DFT results

RbAs4O6I (space group P6/mmm) by r2SCAN+rVV10 => mean Bader basin volume V_Bader of Rb 25.7 Å^3, mean Bader basin volume V_Bader of As 15.6 Å^3, mean Bader basin volume V_Bader of O 15.3 Å^3, mean Bader basin volume V_Bader of I 42.5 Å^3
Li2CuHgCl6 (space group P1) by DFT-r2SCAN => E(VB) − E(VB−1) in the spin channel of the valence-band maximum 0.26 eV
CuAu2F12 (space group C2/c) by r2SCAN+U => magnitude of the Cu spin magnetic moment with spin-orbit coupling 0.82 Bohr magnetons, total spin moment M_spin with spin–orbit coupling (SOC) 1.00 μB per formula unit
Cu3PTe4 (space group Pmn21) by DFT-HSE06 => calculated bandgap 0.09 eV
PdPt5Sn2 (space group Pbam) by DFT-r2SCAN => σ_abs/V for a small spherical nanoparticle in water at λ = 400–700 nm 10 μm²/μm³, σ_abs/V for a small spherical nanoparticle in water at λ = 700–1350 nm 2.0 μm²/μm³
Pd3CuAl2 (space group P4/mmm) by DFT-r2SCAN => width of the hyperbolic frequency range 0.00 eV, interband ε_2 averaged over 800–2500 nm 22
ScWB3 (space group Cmcm) by DFT-r2SCAN => shear modulus 235 GPa, elastic modulus 543 GPa, Poisson's ratio σ 0.16, density ρ 8.74 g/cm³, K 262 GPa, universal anisotropy index A^U 0.16
Ag2InSiTe4 (space group Fmm2) by r2SCAN+rVV10 => C11 45.8 GPa, C12 29.2 GPa, C13 30.8 GPa, C22 93.2 GPa, C23 44.0 GPa, C33 42.4 GPa
Rb3InSb2 (space group Ibam) by r2SCAN+rVV10 => mean Bader basin volume V_Bader of Rb 33.8 Å^3, mean Bader basin volume V_Bader of In 25.9 Å^3, mean Bader basin volume V_Bader of Sb 60.5 Å^3
C15H9Br2NO3 (space group P-1) by r2SCAN+rVV10 shifted to the HSE06 gap => long-wavelength index of refraction 1.91, high-frequency dielectric constant 3.65, n at 589 nm 2.08, long-wavelength birefringence 0.452, Δn at 589 nm 0.693, energy at which direct absorption first reaches 1 per micrometre 2.54 eV
CuSbS2 (space group Pnma) by r2SCAN+rVV10 shifted to the HSE06 gap => long-wavelength index of refraction 3.37, high-frequency dielectric constant 11.4, n at 589 nm 4.56, long-wavelength birefringence 0.143, Δn at 589 nm 0.779, energy at which direct absorption first reaches 1 per micrometre 1.64 eV
Fr2SrTa2O7 (space group I4/mmm) by DFT-r2SCAN => splitting of the top two valence bands 0.00 eV
YTa2B6 (space group P6/mmm) by DFT-r2SCAN => cell volume per atom 9.9 Å³/atom
Ba3Nb2O2(PO4)4 (space group P-1) by DFT-r2SCAN => average Bader charge of Ba 1.71 e, average Bader charge of Nb 2.90 e, average Bader charge of P 3.88 e, average Bader charge of O -1.47 e
Sc2RuSn (space group P4/mmm) by DFT-r2SCAN => plasma frequency ω_p 3.90 eV, Fermi-surface rms average of v_F 6.36 ×10⁵ m/s, ρλ 22.3 ×10⁻¹⁶ Ω m², minimum plasma energy ħω_p 3.76 eV, highest plasma frequency ω_p in any direction 4.15 eV, resistivity × MFP along the best axis 18.2 ×10⁻¹⁶ Ω m²
C12H14B2F8N2 (space group P21/c) by r2SCAN+rVV10 => a-axis electron effective mass 8.8 m₀, b-axis electron effective mass 15 m₀
Fr5NbO4F2 (space group Amm2) by r2SCAN+rVV10 => NN Nb–O separation 1.86 Å, NN Fr–F separation 2.96 Å, NN Fr–O separation 2.96 Å
Hf3Pd2Cu (space group P4/mmm) by DFT-r2SCAN => interband ε_2 at 0.5 eV 120, interband ε_2 at 0.75 eV 76, interband ε_2 at 1 eV 36, interband ε_2 at 1.25 eV 20, interband ε_2 at 1.5 eV 17, interband ε_2 at 2 eV 10
NbV2S (space group Cmcm) by DFT-r2SCAN => lightness in the CIE L*a*b* color space 80, a* 0.00, colour coordinate b* 2, CIE 1976 a,b chroma 2
Y2AgO2 (space group I4/mmm) by DFT-r2SCAN => interband ε_2 at 3 eV 2.6, interband ε_2 at 5 eV 3.1
Nb2RhAu (space group P4/mmm) by DFT-r2SCAN => interband ε_2 at 3 eV 17, interband ε_2 at 5 eV 11
Mg2InVN4 (space group Pmn21) by DFT-HSE06 => calculated bandgap 3.53 eV
Li2SmHoTe4 (space group P2/m) by r2SCAN+rVV10 (remark: 4f levels left out) => calculated bandgap 1.14 eV
Ba2VSe3F2 (space group Pnma) by DFT-HSE06 => calculated bandgap 2.00 eV